DFT results

Compound, Space group, Method, Computed band-gap energy [eV]
Zn₂TlSb₂, "I4cm, tetragonal", r²SCAN+rVV10, 0.0
BaCdHfTe₄, "Ama2, orthorhombic", hybrid DFT (HSE06), 2.7
BaB₂S, "P4/nmm, tetragonal", hybrid DFT (HSE06), 0.9
AcTaO₄, "I4₁/a, tetragonal", GW (G0W0@r²SCAN), 7.1